Calculated properties

hybrid DFT (HSE06) gives a W substitutional on Hf in a-Hf16.67Si16.67O66.67 (mean value for the sites sampled) (remark: this method failed its lab check; a learned potential made the glass) an effective U for charge state +1 of 0.97 eV and an effective U for charge state 0 of 1.00 eV.